Compound & Space group & Theory & Result \\
\hline
AuIrS2 (gold iridium sulfide) & C2/c, monoclinic & DFT (r2SCAN) & formation energy from the elements -0.36 eV per atom \\
AgCuF6 (silver copper fluoride) & R-3, rhombohedral & DFT (r2SCAN) & closest Cu–F contact distance 1.88 Å; closest Ag–F contact distance 2.06 Å \\
Nd2Co3Ge5 (neodymium cobalt germanide) & Ibam, orthorhombic & DFT (r2SCAN) & cell volume per atom 16.9 Å3/atom \\
La2CoO5 (lanthanum cobalt oxide) & Pnma, orthorhombic & r2SCAN+U & cell volume per atom 15.0 Å3/atom \\